First-principles data

According to r2SCAN+rVV10 with HSE06 band edges, a zinc germanium nitride (010) [Pna21]/AlGa3N4(010) [Cm] [wurtzite (11-20)] junction has a VBO (ZnGeN2 relative to AlGa3N4) of 0.01 eV and a CBO (ZnGeN2 relative to AlGa3N4) of -0.46 eV. At the r²SCAN level, YZn/zinc selenide (110) shows an interface energy E_int of -1.15 J/m². At the r2SCAN+rVV10 with HSE06 band edges level, the LiZn(110) [Fd-3m]/lutetium oxide (110) [Ia-3] interface (remark: this method failed a lab check: a barrier's change between two metals on one substrate) shows an electron Schottky barrier of 1.84 eV and a hole Schottky barrier of 3.88 eV. At the r2SCAN with HSE06 band edges level, Y3Ge5 on InAlP2(001) (remark: this method failed a lab check: a barrier's change between two contacts on one III–V crystal; this method failed a lab check: a barrier's change between two nitrides or other such compounds on Si or Ge) shows an electron Schottky barrier of 1.16 eV and a hole Schottky barrier of 1.07 eV. According to HSE06, antimony replacing silicon at the interface between type-A CoSi2(111) and Si(111) (1.95 × 10¹⁴ atoms per square centimeter) (remark: the contact is strongly strained; an idealized interface; the same calculation in r2SCAN failed its lab check) has an interfacial segregation energy (Si bulk reference) of -0.55 eV, an energy of segregation to the interface from within CoSi2 of -0.54 eV and a partition energy ΔE_part (CoSi2 − Si) of -0.01 eV. At the r2SCAN+rVV10 level, strontium zirconate (110) [Pm-3m] on lithium oxide (111) [Fm-3m] shows a separation work of 0.84 J/m², a minimum atom–atom distance between film and substrate of 1.82 Å and an interfacial dipole energy of 1.42 eV. At the r2SCAN+rVV10 with HSE06 band edges level, Pm-3m LaZn(100) on R-3m Ba3V2O8(01-12) (remark: this method failed a lab check: a barrier's change between two metals on one substrate) shows an electron Schottky barrier of 0.47 eV and a hole Schottky barrier of 4.87 eV. According to r2SCAN+rVV10, Pd(001) on KTaO3(110) (cubic perovskite structure) has an interface spacing of 1.76 Å. According to r²SCAN, Au on N-terminated diamond(001) has an interface energy E_int of 4.67 J/m². According to r²SCAN, Sb-for-As substitution at the TiN/In0.5Ga0.5As interface, TiN(001) ∥ In0.5Ga0.5As(001) (0.72 × 10¹⁴ atoms per square centimeter) (remark: the Fermi level reaches a band edge; an idealized interface; this method failed its lab check on Si and Ge) has a Δφ_Bn, doped minus clean interface of 0.02 eV. According to r2SCAN+rVV10 with HSE06 band edges, the Ir2Si(001) [Pnma]/Ba4Sb2O(001) [I4/mmm] interface (remark: this method failed a lab check: a barrier's change between two metals on one substrate) has an electron Schottky barrier of 0.26 eV and a hole Schottky barrier of 0.70 eV. At the r2SCAN with HSE06 band edges level, NbRh3 on CdZnTe2(110) (remark: this method failed its lab check) shows an electron Schottky barrier of 0.51 eV and a hole Schottky barrier of 0.97 eV.